First-principles data

ωB97M-V//ωB97X-D3(BJ) gives the gas-phase ligand exchange Rh(acac)(cod) + AlCl3 → Rh(cod)Cl + Al(acac)Cl2 (acac: acetylacetonate, cod: 1,5-cyclooctadiene) (remark: not checked against measurements; a lower saddle may exist; a far lower saddle may exist) a transition-state enthalpy at 298 K (relative to the separated reactants, singlet path, step 2 of 2) of -149.9 kJ/mol.
r²SCAN-D4//ωB97X-D3(BJ) predicts that the gas-phase reaction Ru(C2H5)Cp(CO)2 + SiH3NHSiH3 → Ru(N(SiH3)2)Cp(CO)2 + C2H6 (second reactant: a molecular model of an imide bridge; surface modeled: silicon nitride) (remark: not checked against measurements; one step's saddle wasn't found in DFT) has a transition-state enthalpy at 298 K (relative to the separated reactants, singlet path, step 1 of 2) of 188.8 kJ/mol.
ωB97M-V//ωB97X-D3(BJ) predicts that the gas-phase oxidative addition CuCp + SiH4 → CuH(SiH3)Cp (remark: this method missed its lab check on activation energies; part of the path wasn't followed, so the barrier may be higher) has a transition-state enthalpy at 298 K (relative to the separated reactants, triplet path) of 200.4 kJ/mol.
ωB97M-V//ωB97X-D3(BJ) gives the gas-phase ligand-exchange reaction Hf(N(CH<sub>3</sub>)<sub>2</sub>)4 + SiH<sub>2</sub>Cl<sub>2</sub> → Hf(N(CH<sub>3</sub>)<sub>2</sub>)3Cl + SiH<sub>2</sub>ClN(CH<sub>3</sub>)<sub>2</sub> (remark: not checked against measurements; a far lower saddle may exist) a transition-state enthalpy at 298 K (relative to the separated reactants, singlet path, step 2 of 2) of -51.4 kJ/mol.
PBE0-D3(BJ)//ωB97X-D3(BJ) predicts that the gas-phase ligand exchange NiH(tmeda)Cl + BH3 → NiH2(tmeda) + BH2Cl (tmeda: tetramethylethylenediamine) (remark: not checked against measurements; a ground state's spin is unsure) has a transition-state enthalpy at 298 K (relative to the separated reactants, triplet path, step 1 of 2) of -5.9 kJ/mol.
r²SCAN-D4//ωB97X-D3(BJ) predicts that the gas-phase conversion of Pt(CH<sub>2</sub>CHCH<sub>2</sub>)<sub>2</sub> to Pt(CH<sub>2</sub>CHCH<sub>2</sub>)I via protonolysis by HI with release of CH<sub>3</sub>CHCH<sub>2</sub> (remark: the same calculation in ωB97M-V missed its lab check on activation energies) has a transition-state enthalpy at 298 K (relative to the separated reactants, singlet path, step 2 of 2) of -9.5 kJ/mol.
r²SCAN-D4//ωB97X-D3(BJ) gives the gas-phase ligand exchange Pt(acac)2 + Al(CH3)2Cl → Pt(acac)Cl + Al(acac)(CH3)2 (acac: acetylacetonate) (remark: not checked against measurements) a transition-state enthalpy at 298 K (relative to the separated reactants, singlet path, step 1 of 2) of -11.5 kJ/mol.
PBE0-D3(BJ)//ωB97X-D3(BJ) predicts that the gas-phase ligand-exchange reaction SnH<sub>2</sub>Cl<sub>2</sub> + AlH<sub>3</sub> → SnH<sub>3</sub>Cl + AlH<sub>2</sub>Cl (remark: not checked against measurements; part of the path wasn't followed, so the barrier may be higher) has a transition-state enthalpy at 298 K (relative to the separated reactants, singlet path) of -59.5 kJ/mol.